Formula, Case, Theory, Remark, Bader atomic charge of Hf [e], Displacement of the Hf atom toward the vacuum [Å], Minimum Hf-surface bond length [Å], Number of remaining Hf–surface bonds
a-HfO₂ with 6.7 F/nm², "top Hf atom (originally bonded to 5 F and 1 O) carrying 1 Br (the surface has 1 F fewer), 1.19 nm² cell", r²SCAN+rVV10, "one patch of a glass that a learned potential made; the surface is metastable, as it has a lower form", 2.82, -0.01, 1.99, 5